Computed values

trigonal Ga2AlNAs2 [No. 156], nitrogen-site carbon (CN) (next to 1 Al), x_C = 12.5%
functional: r²SCAN
lattice constant a: 3.740 Å
lattice constant c: 18.58 Å
mean distance from the doped site to its nearest neighbour: 1.949 Å
change in volume per atom: -0.164 %

trigonal CuPd6AuSn4 [No. 164], gold-site magnesium (MgAu), 1/4 substitution
functional: r2SCAN+SOC
density of states within about 0.4 eV of the Fermi level: 0.311 states/eV per atom

rhombohedral europium oxyfluoride, (0001) face, 6.4 Å thick layer
functional: HSE06
largest spin moment on one atom: 5.916 μB

monoclinic LiSrBO3 [No. 14]
functional: rev-vdW-DF2
remark: doubtful: it includes the strain energy of another functional's geometry
energy of formation: -2.83 eV/atom

trigonal Fe2Co3Pd [No. 156], cobalt-site nickel (NiCo) (site 3 of 3), x_Ni = 8.33%
functional: MS-B86bl
density of states within about 0.4 eV of the Fermi level: 0.844 states/eV per atom
spin polarisation near the Fermi level: -62.04 %
net spin moment of the cell: 42.59 μB
largest spin moment on one atom: 2.776 μB

hexagonal AgF (silver(I) fluoride) [No. 194], neutral vacant silver site (VAg), in the fluorine-rich limit, using a cell of 36 atoms
functional: HSE06
remark: doubtful: it includes the strain energy of another functional's geometry
defect formation energy: -0.36 eV

monoclinic Ba4PdAu [No. 15], (001) face, 9.5 Å thick layer
functional: GGA-PBEsol
surface energy: 0.36 J/m2

Cd2Zn2SeTe3 [P-4m2], Mg substituting for Cd, 1 in 8
functional: r²SCAN
lattice constant a: 4.384 Å
lattice constant c: 12.51 Å
mean distance from the doped site to its 4 nearest neighbours: 2.768 Å
change in volume per atom: -0.285 %